We ran PBEsol on Cd3ZnS2Se2 (space group Cmm2) and found that its cell volume per atom is 24.8 Å³ per atom.